{"compound": "tetragonal Rb3MgH5", "space_group": "I4/mcm", "method": "mTASK", "calculated width of the largest electronic gap close to E_F [eV]": 7.452, "calculated occupied-unoccupied gap [eV]": 7.452}
{"compound": "trigonal WMoSeTe3", "space_group": "P3m1", "method": "LDA", "calculated width of the largest electronic gap close to E_F [eV]": 0.416, "calculated occupied-unoccupied gap [eV]": 0.416}
{"compound": "potassium difluorodioxoiodate", "space_group": "Pca21, orthorhombic", "system": "Ir at the I position, sublattice concentration 1/4", "method": "HSE06", "remark": "doubtful", "calculated width of the largest electronic gap close to E_F [eV]": 1.697}
{"compound": "CaTiF6", "space_group": "R-3", "method": "HSE06", "calculated width of the largest electronic gap close to E_F [eV]": 7.027, "calculated occupied-unoccupied gap [eV]": 7.027}